Calculated properties

formula, space group, case, theory, result, measured
In2TeO6, P321, -, DFT (r2SCAN), mean atomic volume 12.4 Å³/atom, -
Ti4ON, I41md, (112) surface, DFT (r2SCAN), surface energy σ 2.31 J/m2, -
Gd₂SiI₂, P3̄m1, -, DFT (r2SCAN), largest site-resolved magnetic moment 7.06 μ_B; μ_0M_s 0.00 T; energy of the lowest non-ferromagnetic order relative to the ferromagnetic state -14 meV per magnetic atom, -
Tm₂TeO₆(1 0 3) surface, P4₂/mnm, -, DFT (r2SCAN), surface energy σ 1.51 J/m2, -
YPd₅Sn, P4/mmm, -, DFT (r2SCAN), ΔEf -0.71 eV per atom, -
zinc-blende ZnTe, -, -, an optimally tuned hybrid with spin-orbit coupling, computed Eg 2.35 eV, "band gap = 2.28 eV (zincblende, 300 K)"
In₂GeTe, I4̄2d, -, DFT (r2SCAN), modulus of rigidity 21 GPa; elastic modulus (E) 54 GPa, -
CsSH, I4/m, -, DFT (r2SCAN), modulus of rigidity 10 GPa; elastic modulus (E) 24 GPa, -